Compound, Symmetry, Functional, Remark, Formation enthalpy [eV/atom]
MgSTe4Zn4, I-4, r²SCAN, -, -0.7
Ag2CoSnTe4, I-42m, PBEsol, not the ground state, 0.0
RuTaCN, Amm2, PET-OMat-S (machine-learned potential), -, -0.1
CdGaSSb, R3m, HSE06, -, -0.5
Sc5AgSe8, F-43m, PBEsol, -, -1.5
N3Ta2V, P63/mmc, PBEsol, -, -1.1
BGa4NP4, Cm, PBEsol, -, -0.3
Al3BCr8, P422, MACE-MPA-0 (machine-learned potential), -, 0.2